Calculated properties

formula; space group; theory; density [g/cm³]; mean distance to the nearest neighbour [Å]; lattice constant a [Å]; lattice constant c [Å]; mean distance from the Cs site to its 12 nearest neighbours [Å]
Cs2SnGeCl6; P4/mmm; PBEsol; 3.590; 2.863; 5.372; 10.74; 3.798